Simulation summary

When hexagonal NbSe2 (P6_3/mmc) is calculated with DFT-LDA (remark: doubtful: it includes the strain energy of another functional's geometry), the formation energy is -0.88 eV per atom.